First-principles data

An O atom (of a hydroxyl; neighbours Ga at 1.87 Å (which has 4 O), In at 2.26 Å (6 O); H at 0.983 Å; 0.98 Å from the defect) at interstitial H (charge +1; as a hydroxyl; nearest metals Ga at 2.4 Å, Ga at 2.6 Å, In at 2.7 Å, In at 2.8 Å and Ga at 2.9 Å) in amorphous InGaZnO4 cooled from the melt at 270 K/ps was studied in LAK with a full core hole on r²SCAN geometries (remark: such values missed their lab check; a learned potential made the glass), where its defect-induced shift of the same atom's O K-edge onset equals 2.21 eV and its O K-edge XANES centroid shift (same atom, with defect minus without) equals 1.07 eV.